DFT results

Crystal & Case & Method & Entropy at 298 K and 1 bar relative to the separated reactants [J/(mol K)] & Total Hirshfeld charge on the first reactant's atoms [e] & Net spin population on the first reactant's atoms \\
\hline
the product complex of the gas-phase abstraction SiH3N(CH3)2 + F → SiH2N(CH3)2 + HF & doublet & ωB97X-D3(BJ) & -112.7 & 0.28 & 1.00 \\
W(NH$_2$)$_2$Br$_3$···NH$_3$ precursor complex on the gas-phase protolysis pathway to W(NH$_2$)$_3$Br$_2$ + HBr & doublet state & ωB97X-D3(BJ) & -143.1 & -0.25 & 0.99 \\
the reactant complex of the gas-phase oxidative addition NiCl2 + GeH4 → NiH(GeH3)Cl2 & triplet & ωB97X-D3(BJ) & -101.8 & -0.20 & 1.92 \\
reactant complex of the gas-phase abstraction Ni(dmap)2 + CH3 → Ni(CH3N(CH3)CH2CH(CH2)O)(dmap) + CH4 & doublet; dmap: 1-dimethylamino-2-propoxide & ωB97X-D3(BJ) & -107.4 & -0.02 & 0.05 \\